| formula | symmetry | system | theory | remark | result | experiment |
|---|---|---|---|---|---|---|
| HfAu<sub>2</sub>S<sub>2</sub>Se | C2/m | - | hybrid DFT (HSE06) | - | calculated band gap 0.98 eV | - |
| PbTi<sub>3</sub>O | Pm-3m | - | hybrid DFT (HSE06) | - | net moment 0.92 μB/atom | - |
| RuCaN<sub>3</sub> | Cmcm | - | hybrid DFT (HSE06) | doubtful: it includes the strain energy of another functional's geometry | energy of formation -0.08 eV/atom | - |
| Nb<sub>5</sub>Ba<sub>2</sub>O<sub>9</sub> | P4/mmm | (001) plane strained biaxially by +3% | r2SCAN+SOC | - | calculated band gap 0.00 eV | - |
| ordered WPbS<sub>2.5</sub>Se<sub>1.5</sub> | P3m1 | at p = 2 GPa | DFT (LDA) | - | density of states within about 0.4 eV of the Fermi level 0.443 states/eV per atom | - |
| TaTiCo6 | Pmm2 | -2% biaxial strain in the (001) plane | DFT (r2SCAN) | doubtful | density of states within about 0.2 eV of the Fermi level 0.758 states/eV per atom; spin polarisation near the Fermi level -43.49 %; largest spin moment on one atom 1.603 μB; energy relative to the unstrained cell 11.32 meV/atom; mean in-plane stress, positive in tension -7.734 GPa | - |
| IrCoSi | P6<sub>3</sub>/mmc | - | DFT-PBEsol | - | volume 11.9 Å³/atom | - |
| IrCr<sub>2</sub> | Cmcm | (001) plane strained biaxially by -1.5% | DFT-PBEsol | - | volume 12.2 Å³/atom | - |
| Ni5Cu4Bi2Sb | P3m1 | on the lattice of Ni5Cu4Sn2Sb | vdW-DF | - | density of states within about 0.4 eV of the Fermi level 0.508 states/eV per atom | - |
| NiAuIn4 | P4/mmm | - | PET-OMat-S (machine-learned potential) | - | energy of formation -0.19 eV/atom | - |
| 2H-tungsten diselenide | - | - | DFT (r2SCAN) | - | onset of strong absorption (10 per μm) 1.817 eV; reflectance at 589 nm 38.30 %; refractive index at 589 nm 4.190; extinction coefficient at 589 nm 0.479; refractive index at 193 nm 1.789; extinction coefficient at 193 nm 2.376 | refractive index 4.5 |
| corundum-type indium oxide | R-3c | uniaxial [1-100] strain of -3% | hybrid DFT (HSE06) | - | calculated band gap 2.75 eV | unstrained In2O3 (corundum type, R-3c): band gap 3.0 eV (approximate) |
| BaPbTi2O6 | Amm2 | - | DFT-PBEsol | doubtful | mean electron mass 0.75 m_e | - |
| ordered Sn<sub>0.5</sub>Ge<sub>0.5</sub>Pb<sub>3</sub> | Pmm2 | at p = 1.5 GPa | DFT (r2SCAN) | - | density of states within about 0.2 eV of the Fermi level 0.233 states/eV per atom | - |
| YAgS<sub>2</sub> | R3m | - | DFT (r2SCAN) | - | mean electron mass 0.61 m_e | - |
| Pt<sub>7</sub>Co | I4/mmm | +1.6% (001) biaxial strain, out-of-plane dimension fixed | DFT-PBEsol | doubtful | energy relative to the unstrained cell 13.44 meV/atom | - |